orthorhombic SrCuO2, substitutional Re impurity at the Cu site, site fraction 1/8 | HSE06 | D(E) averaged from about 0.4 eV below to about 0.4 eV above EF 0.043 states/eV per atom | spin polarization near the Fermi level 2.09 % | total magnetic moment per cell 0.392 μB | highest spin moment of any atom 0.679 μB
MgTiSiO5 (P1), substitutional Cu impurity at the Mg site (site 2 of 2), site fraction 1/4 | LC-ωPBE (remark: doubtful) | calculated largest Eg near the Fermi energy 9.151 eV
CoPTe (Pca21), (010) surface, 5.8 Å film | LAK (remark: doubtful: it includes the strain energy of another functional's geometry) | specific surface energy 0.4 J/m^2
Ta2NbAl9 (I4/mmm), substitutional Fe impurity at the Al site (site 4 of 4), site fraction 1/36 | HSE06 | D(E) averaged from about 0.4 eV below to about 0.4 eV above EF 0.158 states/eV per atom | spin polarization near the Fermi level -4.80 % | total magnetic moment per cell 4.217 μB | highest spin moment of any atom 3.469 μB
Na2PbMnCl6 (R3), neutral Cl self-interstitial, 30-atom cell, chemical potentials of the pure elements | r²SCAN | E_form 0.4 eV
Pd2AsTe (P21/c), substitutional Sn impurity at the As site, site fraction 1/8 | PBEsol | substitution energy -0.4 eV
Mg3IrCu2 (P-3m1), substitutional Ni impurity at the Cu site (site 3 of 3), site fraction 1/12 | r²SCAN | a-axis lattice constant 4.378 angstrom | lattice constant c 10.76 angstrom | mean dopant-site bond length (CN = 14) 2.845 angstrom | relative change in mean atomic volume -0.489 %
KOsF6 (R-3), neutral F vacancy, 24-atom cell, from the pure elements | MS2 (remark: doubtful: it includes the strain energy of another functional's geometry) | E_form 4.2 eV
hexagonal Gd2O2S(10-11) surface (P-3m1), 8.9 Å thick | HSE06 | electron affinity χ 1.4 eV
AgSnBi(11-20) surface (R-3m), 9.0 Å thick | SG4 | calculated Eg 0.0 eV
Mo3S5Te, substitutional I impurity at the S site (site 3 of 5) in a sheet, site fraction 1/15 | r2SCAN+D3(BJ) (remark: doubtful) | electron affinity χ 4.1 eV
Hf2Pt2InSb (Fdd2), neutral Li interstitial defect, 24-atom cell, chemical potentials of the pure elements | LDA (remark: doubtful: it includes the strain energy of another functional's geometry) | E_form 0.2 eV
ScHfIrCo (F-43m) | PBEsol (remark: without LO-TO splitting) | highest Γ-point phonon frequency 255 cm⁻¹
FrRuF6(11-20) surface (R-3m), 4.1 Å thick | PBEsol | specific surface energy 0.1 J/m^2
V3S4(110) surface (C2/m), 12.2 Å thick | r²SCAN (remark: not the ground state; doubtful) | D(E) averaged from about 0.2 eV below to about 0.2 eV above EF 0.355 states/eV per atom | spin polarization near the Fermi level 49.06 % | highest spin moment of any atom 1.967 μB
TaB2(100) surface (I41/amd), 4.8 Å thick | r²SCAN | average distance from each atom to its closest neighbor 1.976 angstrom | film thickness measured between the outermost atomic centers 3.154 angstrom | minimum atomic pair distance r_min 1.770 angstrom
RhNbO4 (P2/c), (001) surface, 5.1 Å film | r²SCAN | electron affinity χ 5.3 eV
CsMnBr3(10-10) surface (P63/mmc), 13.1 Å thick | HSE06 (remark: not the ground state) | electron affinity χ 1.9 eV
CoAg(11-20) surface (P3m1), 5.4 Å thick | r²SCAN | specific surface energy 1.3 J/m^2
Sc3Pd2NiSn3 (P31m) | PBEsol | D(E) averaged from about 0.4 eV below to about 0.4 eV above EF 0.393 states/eV per atom
ZrCoGe(010) surface (Pnma), 7.8 Å thick | r²SCAN | specific surface energy 2.3 J/m^2
BiAlO3(001) surface (Pcca), 14.7 Å thick | WC | ionization potential 5.4 eV
Sc3Ir2Co(10-10) surface (P-3m1), 3.9 Å thick | PBEsol+DMFT | max. long-lived d moment (PM state) 0.187 μB | maximum short-time (τ = 0) d-shell moment 1.430 μB | mass enhancement m*/m 1.115
GeSe2 (Fdd2) | GAM | V/N 31 Å³ per atom